Calculated properties

Formula	Space group	Case	Method	Remark	Result
a free-standing (001) film of 3 cation layers cut from polar orthorhombic (Pca21) HfO2	-	polar axis c, with 1 × (OH⁻ added on the positive face and H⁺ added on the negative face) per 26 Å² cell	r2SCAN+rVV10	not checked against measurements; sensitive to the arrangement of H	E_vac at the face with positive polarisation charge referenced to E_vac at the face with negative polarisation charge -0.25 eV; IP − IP_bare (each from the bulk valence band edge and averaged over both faces) -0.56 eV
substitutional fluorine impurity (F_O) in amorphous In-Ga-Zn-O of composition In:Ga:Zn = 1:1:4	-	on a fourfold-coordinated O site with Zn (1.87, 1.92, 1.93 Å) and In (2.24 Å) neighbors in the pristine host	HSE06 (relaxed in HSE06)	a learned potential made the glass; not checked against measurements; one site in one model	trap depth Ec − Et (+/-) -0.48 eV
aqueous cleavage of the Si-O bond of Si(OH)3-OH by HF with acetic acid	-	3 additional explicit water molecules, 1 M preassociated etchant, associative pathway	LC-ωPBE-D3(BJ)/SMD//B3LYP-D4	this method missed its lab check	Gibbs free energy of activation ΔG‡ at 25 °C for the greatest climb from the reactants or any previously reached minimum 51.2 kJ/mol; log10 of the Eyring rate constant per bond (s⁻¹) at 25 °C and 1 M preassociated etchant 3.8
an isolated pair of neutral Cd and Sn atoms	-	lowest electronic state found, relative to the separate atoms	scalar-relativistic CCSD(T)	not checked against measurements	pair potential V(r) at r = 0.9 Å 427.5 eV; pair potential V(r) at r = 1 Å 278.3 eV; pair potential V(r) at r = 1.1 Å 182.9 eV; pair potential V(r) at r = 1.2 Å 118.0 eV; pair potential V(r) at r = 1.3 Å 75.99 eV; pair potential V(r) at r = 1.4 Å 49.15 eV
H-terminated Si0.5Ge0.5(100)-(2×1) (one H per dimer atom)	-	reaction Ge-H* + SiH2Cl2 → Ge-Cl* + SiH3Cl, lateral cell area: 1.22 nm²	r2SCAN+rVV10	this method missed its lab check on barriers; one random arrangement of the alloy	ΔE‡ (from the adsorbed state) 1.36 eV; apparent activation energy relative to the separated reactants 1.06 eV
non-crystalline InGaZnO4	-	O atom (bonded to 2 In and 2 Zn; 3.12 Å from the defect) at an O vacancy (charge 0; the missing O was bonded to 1 In and 2 Ga; nearest metals Ga at 1.6 Å, Ga at 1.8 Å, In at 2.3 Å, Zn at 2.9 Å and Zn at 3.0 Å)	r2SCAN	not checked against measurements; a learned potential made the glass; with the core hole its sign may differ	initial-state contribution to the O 1s binding energy shift from the average over O atoms in the defect-free film -0.04 eV; defect-induced initial-state shift in the O 1s binding energy of the same atom -0.11 eV
iridium	Fm-3m	He trapped at a vacancy	r2SCAN+rVV10 on rescaled r2SCAN geometries	not checked against measurements	log10 of the vacancy concentration per host atom required to trap 50% of the He at 100 °C -68.8; log10 of the vacancy concentration per host atom required to trap 50% of the He at 400 °C -37.6; log10 of the vacancy concentration per host atom required to trap 50% of the He at 800 °C -23.1
Sn(NMe2)4 adsorbed on AlN(0001), with NH2 on three in four of the top Al atoms and NH3 on the rest	-	non-dissociative adsorption, θ = 1.00 nm⁻²	r2SCAN+rVV10	the slab has an unscreened polarization field	d_min(H_ads···H_surf), nonbonded 2.23 angstrom; maximum change in Sn–N bond length upon adsorption 0.027 angstrom; maximum change in C–N bond length upon adsorption 0.011 angstrom
(111)-oriented SrTiO3/BaTiO3 perovskite superlattice	-	1:3 cation layers per repeat, no external stress	r2SCAN+rVV10	not checked against measurements	total energy minus the combined energy of 0.25 SrTiO3 and 0.75 BaTiO3, each in the perovskite structure 25.9 meV per formula unit
reaction Mo((CH3)3CN)2Cl* + AlH3Cl* → MoH((CH3)3CN)2Cl* + AlH2Cl* on Mo(110)	-	-	r2SCAN+rVV10//rev-vdW-DF2	this method puts whole depositions too far uphill; a bond is so stretched that an adsorbate may be little more than its pieces; a ligand is bound by another atom than usual	ΔrE for separately adsorbed species -1.00 eV
sapphire (aluminum(III) oxide)	-	nitrogen replacing oxygen next to carbon replacing oxygen (N_O–C_O), charge +1, spin 1, about C1 symmetry, nucleus: C with 1 N at 1.37 Å and 3 Al at 2.02 to 2.14 Å, part of the defect and with the most spin	r2SCAN on HSE06 geometries	the ground state is unsure	integrated spin magnetization in the atom's Voronoi volume 1.034 electrons
free-electron attachment to vapor-phase CH3CF=CH2 with dissociation into CH3CCH2 and F⁻	-	parent molecule: 2-fluoropropene	B2GP-PLYP-D3(BJ)//ωB97X-D3(BJ)	not checked against measurements	thermochemical threshold at 0 K 1.91 eV
gaseous GaF3(CO)	-	name: carbonyltrifluorogallium	ωB97M-V//ωB97X-D3(BJ)	-	contribution of fluorine 2p atomic orbitals to the molecular orbital that loses an electron on vertical ionization 100 %; root-mean-square (RMS) radius of the orbital from which the electron is removed in vertical ionization 1.9 angstrom
loss of one H atom from adsorbed SiH2I to the Cu(111) surface, leaving SiHI* and H*	-	-	rev-vdW-DF2	this method missed its lab check	Ea from the adsorbed reactant 0.70 eV
SOCl2 on NH-covered TiN(111) (θ = 1 ML NH, next-layer N sites)	-	non-dissociative adsorption, θ = 1.08 nm⁻²	r2SCAN+rVV10	not checked against measurements; an idealized termination; at best metastable, as a reacted form is lower in r2SCAN+rVV10; a bond of the surface opens	adsorption energy E_ads (negative = exothermic) -1.89 eV
the gas-phase dissociative ionization e⁻ + ZrCl2(OEt) → ZrCl2⁺ + OEt + 2 e⁻	-	-	ωB97M-V//ωB97X-D3(BJ)	not checked against measurements; a structure keeps a stray imaginary mode	thermochemical threshold at 0 K 12.43 eV